Simulation summary

## reaction Pt(acac)2(g) + 3/2 SiH(CH3)3(g) → Pt(s) + 3/2 SiH3OC(CH3)(CHC(CH3)(O))(g) + 1/2 CH3C(CH2)OH(g) + 5/2 C2H4(g) + 1/2 HCHO(g), acac: acetylacetonate
ωB97M-V with measured sublimation enthalpies results
remark: this method missed its lab check
reaction enthalpy at 298 K: 2.44 eV